Simulation summary

- Sc$_{5}$Ir$_{4}$Sn (P4/mmm): r²SCAN ħω_p (intraband, unscreened) 3.76 eV, minimum unscreened ħω_p over polarizations 3.67 eV, lowest plasmon energy ħω_pl 12.83 eV, localised surface plasmon Q factor (−ε$_{1}$/ε$_{2}$) for 633 nm light 0.38, solar absorptance of an opaque sample 41 %, light transmittance τ$_{v}$ of a 10 nm layer 29 %
- FeZn$_{2}$ (Cmcm): r²SCAN ħω_p (intraband, unscreened) 6.27 eV, minimum unscreened ħω_p over polarizations 5.68 eV, lowest plasmon energy ħω_pl 14.02 eV, localised surface plasmon Q factor (−ε$_{1}$/ε$_{2}$) for 633 nm light 0.22, solar absorptance of an opaque sample 36 %, light transmittance τ$_{v}$ of a 10 nm layer 25 %
- TiVGaC (P-3m1): r²SCAN ħω_p (intraband, unscreened) 2.67 eV, minimum unscreened ħω_p over polarizations 2.49 eV, lowest plasmon energy ħω_pl 17.44 eV, solar absorptance of an opaque sample 47 %, light transmittance τ$_{v}$ of a 10 nm layer 21 %, width of the hyperbolic region 0.00 eV
- Ca$_{2}$Rh$_{3}$ZnGa$_{4}$ (P-4m2): r²SCAN ħω_p (intraband, unscreened) 4.65 eV, minimum unscreened ħω_p over polarizations 3.85 eV, lowest plasmon energy ħω_pl 13.71 eV, localised surface plasmon Q factor (−ε$_{1}$/ε$_{2}$) for 633 nm light 0.88, solar absorptance of an opaque sample 31 %, light transmittance τ$_{v}$ of a 10 nm layer 35 %
- La$_{3}$Y$_{4}$S$_{8}$ (C2/m): r²SCAN ħω_p (intraband, unscreened) 3.89 eV, lowest plasmon energy ħω_pl 2.10 eV, transparency window width above the plasmon energy 0.00 eV, localised surface plasmon Q factor (−ε$_{1}$/ε$_{2}$) for 633 nm light 0.42, solar absorptance of an opaque sample 48 %, light transmittance τ$_{v}$ of a 10 nm layer 82 %
- RhPd$_{4}$Al$_{5}$ (P4/mmm): r²SCAN ħω_p (intraband, unscreened) 6.74 eV, minimum unscreened ħω_p over polarizations 6.63 eV, lowest plasmon energy ħω_pl 18.96 eV, localised surface plasmon Q factor (−ε$_{1}$/ε$_{2}$) for 633 nm light 1.8, solar absorptance of an opaque sample 30 %, light transmittance τ$_{v}$ of a 10 nm layer 64 %
- Ba$_{3}$Pd$_{2}$Ga$_{4}$ (P-6m2): r²SCAN ħω_p (intraband, unscreened) 3.26 eV, minimum unscreened ħω_p over polarizations 1.21 eV, lowest plasmon energy ħω_pl 9.85 eV, localised surface plasmon Q factor (−ε$_{1}$/ε$_{2}$) for 633 nm light 0.47, solar absorptance of an opaque sample 48 %, light transmittance τ$_{v}$ of a 10 nm layer 40 %
- Zr3ZnN (Cmcm): r²SCAN ħω_p (intraband, unscreened) 3.29 eV, minimum unscreened ħω_p over polarizations 1.85 eV, lowest plasmon energy ħω_pl 15.74 eV, localised surface plasmon Q factor (−ε$_{1}$/ε$_{2}$) for 633 nm light 0.01, solar absorptance of an opaque sample 47 %, light transmittance τ$_{v}$ of a 10 nm layer 27 %